Calculated properties

With r2SCAN meta-GGA, we obtain for Sr on Hf's site next to W on Hf's site in monoclinic HfO2 [P21/c] (remark: the host may rearrange around Sr_Hf–W_Hf(+2); the host may rearrange around Sr_Hf(0)) a binding energy (positive if they attract) (Sr_Hf(0) + W_Hf(+2) → Sr_Hf–W_Hf(+2)) of 0.39 eV. With PBE0, we obtain for a defect pair of As replacing Si and As replacing Si (As(Si)–As(Si)) in α-quartz SiO2 (remark: the host may rearrange around As_Si–As_Si(-2)) a binding energy (positive if they attract) (As_Si(-1) + As_Si(-1) → As_Si–As_Si(-2)) of 0.53 eV. Calculations on a defect pair of Ga replacing Zr and La replacing Zr (Ga(Zr)–La(Zr)) in baddeleyite (ZrO2) with PBE0 yield a binding energy (positive if they attract) (Ga_Zr(-1) + La_Zr(-1) → Ga_Zr–La_Zr(-2)) of 0.30 eV. With r2SCAN meta-GGA, we obtain for a defect pair of Cl replacing O and Zr replacing Al (Cl(O)–Zr(Al)) in α-Al2O3 (remark: Cl_O–Zr_Al(-2) has rearranged away from the named sites; the host may rearrange around Cl_O–Zr_Al(-2); the host may rearrange around Cl_O(-1)) a binding energy (positive if they attract) (Cl_O(-1) + Zr_Al(-1) → Cl_O–Zr_Al(-2)) of 1.43 eV.